Formula & Symmetry & Theory & Remark & Enthalpy of formation [eV per atom] \\
\hline
Sc3ZnAlIn & I4/mmm, #139 & DFT (LDA) & doubtful: it includes the strain energy of another functional's geometry & -0.46 \\